Task: estimate the LAK on r2SCAN geometries result for an In atom (bonded to 6 O at 2.08 to 2.35 Å) in amorphous ternary oxide containing indium and zinc in a mole ratio of 2 to 1 (no defects, quench #6) (remark: such values missed their lab check, which had only other elements; a learned potential made the glass).
Answer: quadrupole coupling C_Q of ¹¹⁵In -208 MHz